rubidium palladium fluoride Rb2PdF5 (P4/mmm), +2.4% biaxial strain in the (100) plane, other dimensions held; DFT (PBEsol); lowest zone-center optical phonon frequency (negative if imaginary) 32.82 cm⁻¹
WMo2 intermetallic (Fd-3m); DFT (PBEsol); lowest zone-center optical phonon frequency (negative if imaginary) 23.73 cm⁻¹
Co3Si (P63/mmc), +3% biaxial strain in the (10-10) plane; DFT (PBEsol); lowest zone-center optical phonon frequency (negative if imaginary) 10.36 cm⁻¹
Ca3ZnAg2 intermetallic (P4/mmm); DFT (PBEsol); lowest zone-center optical phonon frequency (negative if imaginary) 64.09 cm⁻¹; phonon contribution to the basal-plane electrical resistivity at 300 K 16.97 micro-ohm cm; phonon-limited electrical resistivity ρ_c at 300 K 15.65 micro-ohm cm; electron-phonon coupling strength λ 0.452; mean free path of electrons at 300 K 6.849 nm
yttrium bismuth oxide YBiO4 (I41/amd); r2SCAN meta-GGA; lowest zone-center optical phonon frequency (negative if imaginary) -29.84 cm⁻¹; orientationally averaged electronic relative permittivity ε_r,∞ 4.793; isotropically averaged refractive index n(λ → ∞) 2.189
L10 AuCu (P4/mmm), -1% uniaxial strain along [100]; DFT (PBEsol); lowest zone-center optical phonon frequency (negative if imaginary) 139.4 cm⁻¹
beryllium cadmium telluride Be3CdTe4 (P-43m), on the lattice of Be3ZnTe4; r2SCAN meta-GGA; lowest zone-center optical phonon frequency (negative if imaginary) 63.54 cm⁻¹
Li2MgSe3SnTe (Cm); r2SCAN meta-GGA; lowest zone-center optical phonon frequency (negative if imaginary) 60.50 cm⁻¹
TaMoW8 intermetallic (P-1); EAM (force field); lowest zone-center optical phonon frequency (negative if imaginary) 114.4 cm⁻¹
YAl3Si2O10 (Pnn2); DFT (PBEsol); lowest zone-center optical phonon frequency (negative if imaginary) -173.7 cm⁻¹; orientationally averaged electronic relative permittivity ε_r,∞ 2.958; isotropically averaged refractive index n(λ → ∞) 1.720
kagome FeGe, +3% biaxial strain in the (10-10) plane, other dimensions held; DFT (PBEsol); lowest zone-center optical phonon frequency (negative if imaginary) 120.6 cm⁻¹
MoNi intermetallic (P4/nmm); DFT (PBEsol); lowest zone-center optical phonon frequency (negative if imaginary) 53.87 cm⁻¹
BaPdO3 (C2/m); vdW-DF; lowest zone-center optical phonon frequency (negative if imaginary) 39.22 cm⁻¹
Zr3ScAg4 intermetallic (I4mm); DFT (PBEsol); lowest zone-center optical phonon frequency (negative if imaginary) 66.91 cm⁻¹
B4NP3 (Imm2), +2% biaxial strain in the (010) plane; rVV10; lowest zone-center optical phonon frequency (negative if imaginary) 81.61 cm⁻¹
L12 Pt3Ti, +2% uniaxial strain along [111]; r2SCAN meta-GGA; lowest zone-center optical phonon frequency (negative if imaginary) 88.37 cm⁻¹